Simulation summary

LDA predicts that ordered Hf0.5Zr0.5N in P4/mmm (-1.5% strain along the [110] axis, no transverse cell relaxation) has a computed band gap of 0.00 eV.
PBE predicts that CsTlBr3 in Pm-3m (uniaxially strained by -3% along [110]) has a density of 4.769 g/cm3, a mean nearest-neighbour distance of 3.147 Å, a minimum distance from Cs to its nearest neighbors of 4.029 Å, a d_max from Cs to its first coordination shell of 4.222 Å and an average strain perpendicular to the loading direction of 1.082 %.